Calculated properties

Crystal; Case; Functional; Remark; Net s spin on the atom (in its PAW sphere) [electrons]
am-InGaZnO4; "H atom (neighbours Ga at 1.74 Å (which has 4 O), Zn at 1.79 Å (4 O); nearest O at 2.45 and 2.48 Å) at an O vacancy holding one H (charge 0; as H on metal; the missing O was bonded to 2 In and 1 Zn; nearest metals In at 2.0 Å, In at 2.0 Å, Zn at 2.2 Å, Ga at 2.9 Å and Ga at 3.0 Å)"; HSE06 on r2SCAN geometries; "a learned potential made the glass; it may ionize in a larger cell; this form is never the stable one in HSE06"; 0.018